Calculated properties

formula; system; method; remark; ¹⁷O quadrupole coupling C_Q (eQV_zz/h) [MHz]; quadrupolar asymmetry parameter η_Q
InGaZnO₄ in the amorphous state; "O atom (bonded to 2 In, 1 Ga and 1 Zn; 3.01 Å from the defect) at interstitial H (charge +1; as a hydroxyl; nearest metals Zn at 2.5 Å, Ga at 2.5 Å, In at 2.6 Å, Zn at 2.6 Å and In at 2.9 Å)"; r²SCAN; "such values missed their lab check; a learned potential made the glass; includes a lasting rearrangement of the glass"; -2.48; 0.79